Computed values

Formula & Symmetry & System & Theory & Result \\
\hline
CoCrLaSi2 & P4/nmm, No. 129 & - & PBEsol & largest atomic magnetic moment 1.89 μ_B; magnetization 0.00 T; magnitude of the spin polarisation P at the Fermi energy 0.00 %; energy of the lowest non-ferromagnetic order relative to the ferromagnetic state -103 meV per magnetic atom \\
Al2Fe10Sm & Immm, No. 71 & - & r2SCAN & density 7.14 g/cm³; signed distance to the hull of all other phases (positive above) 55 meV per atom; density of states at the Fermi energy 0.60 per eV per atom \\
BiC2CuO6 & P21/c, No. 14 & - & r2SCAN+rVV10 & average volume per atom 12.4 Å³ per atom \\
CaO5Sc2Sr & P4/mmm, No. 123 & - & r2SCAN & calculated min. direct gap 2.80 eV \\
NiRhSe4 & P2/m, No. 10 & - & r2SCAN & density 7.01 g/cm³; cohesive energy 3.75 eV per atom; density of states at the Fermi energy 0.487 per eV per atom \\
AlGaS3 & Cc, No. 9 & - & r2SCAN & bulk modulus 37 GPa \\
Co2FeO6Os & R3, No. 146 & - & r2SCAN+U & density 7.35 g/cm³; signed distance to the hull of all other phases (positive above) 17 meV per atom \\
Ba2MoPdTe4 & P42/mcm, No. 132 & - & r2SCAN & average volume per atom 33.0 Å³ per atom \\
CuLaSiTa & C2/m, No. 12 & - & r2SCAN & average volume per atom 19.7 Å³ per atom \\
ZrPtPb & F-43m & - & mBJ & calculated difference between the lowest direct gap and the fundamental band gap in mBJ 0.68 eV \\
FeO4Os & I41md, No. 109 & - & UppASD on a fit to orders in HSE06 & T_N used for spin dynamics 1052 K; maximum magnon frequency ν_max (T = 300 K) 44.5 THz; linewidth of the highest-frequency magnons at room temperature 2.2 THz \\
C2CrMgO6 & P21/c, No. 14 & - & r2SCAN+U+rVV10 & formation enthalpy -1.99 eV per atom \\
BiCo2GaO5 & Pbca, No. 61 & - & r2SCAN+U+rVV10 & average volume per atom 12.9 Å³ per atom \\
Li2MoTe3 & Pc, No. 7 & - & r2SCAN & formation enthalpy -0.70 eV per atom \\
AlFe8 & R-3, No. 148 & (22-43)-oriented surface & r2SCAN & vacuum work function 3.75 eV \\
Cu3Ti2TaO8 & C2 & - & r2SCAN & formation enthalpy -2.24 eV per atom \\